First-principles data

Calculations on hole carriers in BaAg2TiS4 (I222) with r²SCAN with spin–orbit coupling (remark: The undoped crystal's own electrons and holes change the coefficient by 10 μV/K or more up to 10¹⁸ per cm³ at 600 K and up to 10¹⁹ at 900 K, and the second set's often at heavier doping and lower temperature too. Those values hang on the gap, and on giving electrons and holes the same relaxation time. r2SCAN usually makes a gap too narrow. HSE06 gives these bands a gap of 1.25 eV) yield a Seebeck coefficient at 300 K (doping 1e+18 per cm³) of 373 μV/K, a Seebeck coefficient at 300 K (doping 1e+19 per cm³) of 186 μV/K and a Seebeck coefficient at 300 K (doping 1e+20 per cm³) of 57 μV/K.
Calculations on BiGeF7 (P2_1) with r2SCAN yield a formation energy of -2.64 eV per atom.
Experimentally, MgTi2O5 (Cmcm) has a refractive index of 2.23 (at 589 nm, greatest principal value). Calculations on karrooite (magnesium dititanate) with r2SCAN yield an electronic permittivity of 4.70, an ionic permittivity of 18.7, a refractive index of 2.17, a birefringence of 0.135, a reflectance below the gap of 0.136 and an electronic polarisability of 12.0 Å³ per formula unit.
With r2SCAN, we obtain for TiGeO4 (P21/c) (remark: without LO-TO splitting) a highest zone-center phonon frequency of 822 cm⁻¹.
With PBEsol with spin–orbit coupling, we obtain for HfSiSe (P4/nmm) a phonon energy below which half of the resistivity at 77 K lies of 16 meV.
With r2SCAN, we obtain for Sr2YInS5 (Cmc2_1) a refractive indices for light polarised (along a) of 2.352, a refractive indices for light polarised (along b) of 2.355 and a refractive indices for light polarised (along c) of 2.319.
With r2SCAN, we obtain for MgTiIn2 (P4/mmm) a mean phonon frequency (Mg) of 222 cm-1, a mean phonon frequency (Ti) of 174 cm-1 and a mean phonon frequency (In) of 111 cm-1.
Calculations on electron transport in chalcopyrite copper aluminum ditelluride with HSE06 with spin–orbit coupling yield a Seebeck coefficient at 300 K (doping 1e+18 per cm³) of -525 μV/K, a Seebeck coefficient at 300 K (doping 1e+19 per cm³) of -332 μV/K, a Seebeck coefficient at 300 K (doping 1e+20 per cm³) of -171 μV/K and a Seebeck coefficient at 300 K (doping 1e+21 per cm³) of -65 μV/K.
With r2SCAN, we obtain for AuCd-type MoPt (remark: without LO-TO splitting) a highest zone-center phonon frequency of 222 cm⁻¹.
With r²SCAN with spin–orbit coupling, we obtain for electrons in BaCa2PdO5 (Immm) (remark: The undoped crystal's own electrons and holes change the coefficient by 10 μV/K or more up to 10²⁰ per cm³ at 300 K, up to 10²⁰ at 600 K and up to 10²⁰ at 900 K, and the second set's often at heavier doping and lower temperature too. Those values hang on the overlap, and on giving electrons and holes the same relaxation time. r2SCAN can close a real gap. HSE06 gives these bands a gap of 1.29 eV) a Seebeck coefficient at 300 K (doping 1e+18 per cm³) of -93 μV/K, a Seebeck coefficient at 300 K (doping 1e+19 per cm³) of -98 μV/K, a Seebeck coefficient at 300 K (doping 1e+20 per cm³) of -122 μV/K and a Seebeck coefficient at 300 K (doping 1e+21 per cm³) of -45 μV/K.
With r²SCAN+U and HSE06, we obtain for TiVO4 (Cm) (remark: signs depend on the cell's orientation) a piezoelectric strain coefficient (d31) of 1.6 pC/N, a piezoelectric strain coefficient (d32) of -2.3 pC/N, a piezoelectric strain coefficient (d33) of -3.9 pC/N and a piezoelectric strain coefficient (d35) of 1.0 pC/N.
Calculations on ZnIrF6 (P-31c) with r2SCAN (remark: without LO-TO splitting) yield a highest zone-center phonon frequency of 648 cm⁻¹.
With r²SCAN+U, we obtain for K2Li3FeO4 (P2_1/c) (at 300 K) a median free path (heat carriers) of 19 nm, a median speed (heat carriers) of 3.2 km/s and a median lifetime (heat carriers) of 5.4 ps.
Calculations on La13Gd3O24 (C2) with r2SCAN yield a highest phonon frequency of 544 cm-1, a highest longitudinal phonon frequency at gamma of 538 cm-1, a mean phonon frequency of 259 cm-1, a Debye temperature of the mean phonon frequency of 497 K, a widest phonon gap of 65 cm-1 and a zero point energy of 48.1 meV/atom.
With r2SCAN, we obtain for BaSr2GaO4F (I4/mcm) (at 600 K) a lattice thermal conductivity of 1.6 W/(m K), an isotopically pure lattice thermal conductivity of 1.6 W/(m K), a lattice thermal conductivity in 100 nm grains of 1.4 W/(m K), a lattice thermal diffusivity of 0.61 mm²/s, an isochoric heat capacity of 2.62 MJ/(m³ K) and a heat capacity weighted anharmonic linewidth percent of frequency of 5.8.
With r2SCAN, we obtain for Cu3GeO2(PO4)2 (P2_1/m) (at 300 K) a frequency below which heat is carried in 100 nm grains (50%) of 68 cm-1 and a frequency below which heat is carried in 100 nm grains (90%) of 243 cm-1.